DFT results

| formula | symmetry | system | functional | result | expt. |
|---|---|---|---|---|---|
| rhombohedral SiGe | R-3m | (11-20)-plane biaxial strain: +1% | hybrid DFT (HSE06) | calculated band gap 0.83 eV | Si0.5Ge0.5 (alloy, amorphous): optical gap = 1.43 eV (film, hydrogenated a-Si,Ge:H, about 50 at.% Ge, magnetron sputtered, Tauc plot) |
| LiLuC2O6 | R-3 | - | DFT (r2SCAN) | lowest optical phonon at the zone centre (negative if imaginary) 102.0 cm⁻¹; mean electronic relative permittivity 2.883; long-wavelength refractive index (mean over directions) 1.698; birefringence (extraordinary less ordinary index) -0.215 | - |